r²SCAN run on clinopyroxene NaInGe2O6 finished: energy above hull = 66 meV/atom, cohesive energy = 4.67 eV/atom, density = 5.06 g/cm³